trigonal TaNbCrMoC2 in P3m1, superlattice, 2/2 stacking / r²SCAN / formation energy: -0.30 eV atom⁻¹